Calculated properties

- ZrSi (zirconium monosilicide) (space group Cmcm): r2SCAN + defect scattering theory (remark: not checked against measurements; may not be converged with the cell's size) residual resistivity per at.% excess Zr in the dilute limit, with Si vacancies as the compensating defect 73.2 micro-ohm cm